hybrid DFT (HSE06) predicts that the (010) surface of CrPt5 (Cmmm) (11.7 Å film) (remark: doubtful: it includes the strain energy of another functional's geometry) has an E<sub>surf</sub> of 1.8 J/m^2. hybrid DFT (HSE06) gives the (001) surface plane of LiPoO<sub>2</sub>Br (P2<sub>1</sub>/m, No. 11) (film thickness 21.5 Å) an E<sub>surf</sub> of 0.8 J/m^2.